Crystal  Space group  Case  Functional  Remark  Result
tetragonal GeP  I4mm  (110) surface, 12.5 Å film  HISS  -  density of states within about 0.2 eV of the Fermi level 0.329 states/eV per atom
triclinic In₇P₄Sb₃  P1, No. 1  neutral V_P defect (site 4 of 4), 28-atom host supercell, chemical potentials taken from the elemental phases  r²SCAN+D3(BJ)+SOC  doubtful: it includes the strain energy of another functional's geometry  formation energy 2.64 eV